Simulation summary

Calculations on the reaction [C2H2N3]* + HfCl4 → Cl* + [C2H2N3]HfCl3 at a full inhibitor layer of 1,2,4-triazole (bound by triazole + NH2* → C2H2N3* + NH3; 3.4 per nm²), less one molecule per cell, on amorphous Si3N4 with 4.3 NH2 and 4.3 NH per nm² (1.16 nm² cell) with ωB97M-V//r²SCAN+rVV10 (remark: not checked against measurements; its edge-sharing tetrahedra may be unusually reactive; one patch of a glass that a learned potential made; the slab has a lower form) yield a reaction energy (from the separated reactants to the adsorbed products) of -0.74 eV and a reaction energy (from the separated reactants to the separated products) of 0.17 eV.